Task: estimate the PBEsol result for CaO2 [C2/c] ((001) plane strained biaxially by -1.5%) (remark: without LO-TO splitting).
Answer: highest zone-center phonon frequency 895 cm-1

Task: estimate the HSE06 result for BaIrRhB2 [I-4m2] (remark: without LO-TO splitting).
Answer: highest zone-center phonon frequency 572 cm-1

Task: estimate the rev-vdW-DF2 result for LiHfSe2 [P-3m1].
Answer: volume 19.8 Å³/atom

Q: What does SevenNet-0 (machine-learned potential) give for AgZnVO4 [I-4] ((100) plane strained biaxially by +0.8%)?
A: The energy relative to the unstrained cell is 0.359 meV/atom and the mean in-plane stress, positive in tension is 0.453 GPa.